We ran one-shot HSE06 on r2SCAN+rVV10 orbitals and geometries on a substrate-free Hf0.5Zr0.5O2 film with a thickness of 6 cation layers, cut parallel to the (001) plane of the polar Pca21 crystal (c is the polar axis, cation planes alternate between Hf and Zr, added ion pairs (H⁺ on the negative surface, OH⁻ on the positive), 2 per 1×2 cell of 53 Å²) (remark: not checked against measurements; sensitive to the arrangement of H; the k-mesh can miss a band edge) and found that its electron affinity χ of the positively poled surface, referenced to the bulk conduction band minimum is 1.71 eV and its χ (bulk CBM, P⁻ surface) is 0.75 eV.

When an m-ZrO2 (110) slab in vacuum (P21/c, 8 cation layers) (1 × (2 N replacing 3 O) per surface in a 39 Å² cell) is calculated with one-shot HSE06 on r2SCAN+rVV10 orbitals and geometries (remark: not checked against measurements; the k-mesh can miss a band edge), the mean electron affinity χ of the two faces, referenced to the bulk conduction band minimum is 1.31 eV.

We ran one-shot HSE06 on r2SCAN+rVV10 orbitals and geometries on a t-HfO2 (100) slab in vacuum (P42/nmc, 8 cation layers) (indexed in a 3.6 × 3.6 × 5.2 Å basis, double-sided HF adsorption, 3 per side per 37 Å² cell) (remark: not checked against measurements; it may have no barrier to the lower form; sensitive to the arrangement of H; only metastable; the k-mesh can miss a band edge) and found that its mean electron affinity χ of the two faces, referenced to the bulk conduction band minimum is 2.19 eV.